{"formula": "GaSnF5", "sg": "Immm", "xc": "r²SCAN", "nearest-neighbour bond length d(Ga–F) [Å]": 1.85, "nearest-neighbour bond length d(Sn–F) [Å]": 2.31}
{"formula": "orthorhombic Tl2Fe3S4", "sg": "Ibam, orthorhombic", "xc": "r²SCAN", "nearest-neighbour bond length d(Fe–S) [Å]": 2.31, "nearest-neighbour bond length d(Tl–S) [Å]": 3.31}
{"formula": "rhombohedral Sc2H4S", "sg": "R-3m, rhombohedral", "xc": "r²SCAN", "nearest-neighbour bond length d(Sc–H) [Å]": 1.99, "nearest-neighbour bond length d(Sc–S) [Å]": 2.67}
{"formula": "orthorhombic CaHfF6", "sg": "Cmme, orthorhombic", "xc": "r²SCAN", "nearest-neighbour bond length d(Hf–F) [Å]": 2.01, "nearest-neighbour bond length d(Ca–F) [Å]": 2.30}
{"formula": "K4La3YTe8", "sg": "R-3m", "xc": "r2SCAN+rVV10", "nearest-neighbour bond length d(Y–Te) [Å]": 3.13, "nearest-neighbour bond length d(La–Te) [Å]": 3.22, "nearest-neighbour bond length d(K–Te) [Å]": 3.49}
{"formula": "Fe3Sb2O4Br4", "sg": "Cmce", "xc": "r2SCAN+U+rVV10", "nearest-neighbour bond length d(Fe–O) [Å]": 1.92, "nearest-neighbour bond length d(Sb–O) [Å]": 1.95, "nearest-neighbour bond length d(Fe–Br) [Å]": 2.65}
{"formula": "monoclinic RaYbF5", "sg": "C2/c, monoclinic", "xc": "r²SCAN", "nearest-neighbour bond length d(Yb–F) [Å]": 2.20, "nearest-neighbour bond length d(Ra–F) [Å]": 2.73}
{"formula": "cubic Ta3W", "sg": "Pm-3n, cubic", "xc": "r²SCAN", "closest Ta–Ta contact distance [Å]": 2.61, "nearest-neighbour bond length d(Ta–W) [Å]": 2.92}
{"formula": "rhombohedral C12H28Br12Cu6N4Pb", "sg": "R-3, rhombohedral", "xc": "r2SCAN+rVV10", "nearest-neighbour bond length d(N–H) [Å]": 1.03, "nearest-neighbour bond length d(H–C) [Å]": 1.09, "nearest-neighbour bond length d(Cu–Br) [Å]": 2.44, "nearest-neighbour bond length d(Pb–Br) [Å]": 3.01}
{"formula": "tetragonal Cu2SiSe4", "sg": "I-42m, tetragonal", "xc": "r²SCAN", "nearest-neighbour bond length d(Si–Se) [Å]": 2.29, "nearest-neighbour bond length d(Cu–Se) [Å]": 2.37}
{"formula": "orthorhombic Ca3Ru2Ge7", "sg": "Cmmm, orthorhombic", "xc": "r²SCAN", "nearest-neighbour bond length d(Ru–Ge) [Å]": 2.40, "closest Ge–Ge contact distance [Å]": 2.59, "nearest-neighbour bond length d(Ca–Ge) [Å]": 2.97}
{"formula": "orthorhombic La3SnSb", "sg": "Cmmm, orthorhombic", "xc": "r2SCAN+rVV10", "nearest-neighbour bond length d(La–Sb) [Å]": 3.27, "nearest-neighbour bond length d(La–Sn) [Å]": 3.27}